Calculated properties

La2PBr2 in R-3m by vdW-DF3-opt2 => volume 30.9 Å³ per atom
InAlSiSe₄ (110) in I222 by DD-RSH-CAM, with the vacuum from r2SCAN => ionisation energy by DD-RSH-CAM 5.83 eV, electron affinity by DD-RSH-CAM 2.46 eV